DFT results

scheelite-type CaZnF₄ by RPA@r2SCAN -> formation energy from the elements -3.37 eV per atom
TiCoAl (I4mm) by DFT (LDA) -> formation energy from the elements -0.48 eV per atom